Computed values

Within HSE06, the O–Nb complex (O_i–Nb_Zr) in m-ZrO2 (charge -2, spin 1/2, about C1 symmetry, nucleus: Zr with 7 O at 2.05 to 2.38 Å, 3.42 Å from the atom with the most spin) is found to have a net spin on the atom (in its Voronoi cell) of 0.004 electrons, a net s spin on the atom (in its PAW sphere) of 0.001 electrons and a net d spin on the atom (in its PAW sphere) of 0.003 electrons.
Within harmonic transition-state theory on optB88-vdW//rev-vdW-DF2, the reaction Co(CH2CHCH2)(CO)3* + O* → Co(CH2CHCH2)(CO)2* + CO2* on Co(0001) (remark: the same calculation in rev-vdW-DF2 missed its lab check on barriers; the saddle is only one stage's, and another may be higher; DFT didn't follow the whole path) is found to have a log10 of the backward rate constant in s⁻¹ (300 °C, per site at unit coverages) of 3.6.
The H–vacancy complex (H_i–Va_Si) in zinc-blende Si0.5Ge0.5 (chemically ordered alloy, total spin moment of 0 μ_B in the +1 charge state and 1 μ_B in the 0 charge state) was studied in HISS (remark: such values missed their lab check), where its relaxation energy (charge +1, from the geometry of charge 0) equals 0.16 eV, its Huang Rhys factor (charge +1, from the geometry of charge 0) equals 14, its effective phonon energy (charge +1, along the +1/0 configuration coordinate) equals 12 meV, its relaxation energy (charge 0, from the geometry of charge +1) equals 0.06 eV, its Huang Rhys factor (charge 0, from the geometry of charge +1) equals 4.7 and its effective phonon energy (charge 0, along the +1/0 configuration coordinate) equals 12 meV.
The removal of one surface atom as NH3(g) on initially bare β-Si3N4(10-10), after adsorbing 6.0 H per nm² (1.32 nm² cell) was studied in RPBE//r2SCAN+rVV10 (remark: not checked against measurements; a rebuilt layer, which a real surface needn't reach; an upper bound), where its removal energy (at the easiest site found, with any ligands taken from the surface) equals 3.86 eV.
Within RPBE + defect scattering theory, one extra P atom in Si2 Ti1 (No. 63) (in a Si site, the original Si pushed off it) (remark: not checked against measurements; less reliable, as a host atom has left its site) is found to have a residual resistivity in the dilute limit (averaged over directions) of 57.0 μΩ cm per at.%.
The Sr–La complex (Sr_Hf–La_Zr) in ordered Hf0.5Zr0.5O2 (No. 7) (polar orthorhombic phase, Hf and Zr in alternate (001) planes, charge 0, spin 1/2, about C1 symmetry, nucleus: Zr with 8 O at 2.03 to 2.59 Å, 2.2 Å from the atom with the most spin) was studied in DD-PBE0 on HSE06 geometries (remark: the defect's images may have set the spin's place), where its quadrupole coupling eQVzz/h of ⁹¹Zr equals 40.7 MHz and its net spin on the atom (in its Voronoi cell) equals -0.017 electrons.
One impact of a neutral 25 eV Ar atom on initially bare TiN(100), after 11.2 exchanges per nm² of N for 2 O (incident along the normal, aimed at a point 0.1 Å from the highest Ti atom, on a line that passes 0.10 Å from Ti at the top and 1.69 Å from O 0.4 Å above the top, slab at 0 K) was studied in r2SCAN molecular dynamics (remark: not checked against measurements; one trajectory, not a mean), where its kinetic energy of the reflected Ar equals 2.81 eV, its share of its energy that the reflected Ar keeps equals 11.2 %, its exit angle of the reflected Ar (from the normal) equals 12 degrees and its scattering angle of the reflected Ar (from its incident direction) equals 168 degrees.
Within r²SCAN, diffusion of interstitial Ta in α-Al2O3 (path: the lowest for long-range travel along one line, charge +2) (remark: a rival form or path lies close; the supercell may bias an open shell's anisotropy; not checked against measurements) is found to have a lowest principal value of the saddle's elastic dipole less the ground state's orientation average (positive if it expands the crystal) of -1.8 eV, a middle principal value of the saddle's elastic dipole less the ground state's orientation average (positive if it expands the crystal) of 3.7 eV and a highest principal value of the saddle's elastic dipole less the ground state's orientation average (positive if it expands the crystal) of 5.9 eV.